Computed values

La5Ga2 (C2/c) was studied in HSE06 (remark: doubtful: it includes the strain energy of another functional's geometry), where its formation energy from the elements equals -0.35 eV/atom.

the Ir-Rh-Al compound IrRh$_2$Al$_3$ (#123) was studied in LDA (remark: doubtful: it includes the strain energy of another functional's geometry), where its formation energy from the elements equals -1.06 eV/atom.

Y3LuW4N12 (C2) was studied in HSE06, where its formation energy from the elements equals -1.08 eV/atom.

Sc$_5$GeS$_4$ (#87) was studied in PET-OMat-S (machine-learned potential), where its formation energy from the elements equals -1.68 eV/atom.

Y$_3$RhAlIn$_2$Ge$_2$ (#40) was studied in PET-OMAD-S (machine-learned potential), where its formation energy from the elements equals -0.82 eV/atom.

Cd$_2$Hg$_2$ZnSe$_3$S$_2$ (#8) was studied in TM (remark: doubtful: it includes the strain energy of another functional's geometry), where its formation energy from the elements equals -0.39 eV/atom.

Within r2SCAN+rVV10, MgZnSe$_2$ (magnesium zinc selenide) (#33) is found to have a formation energy from the elements of -1.12 eV/atom.

MgHgZn$_2$Te$_2$Se$_2$ (#5) was studied in HSE06, where its formation energy from the elements equals -0.73 eV/atom.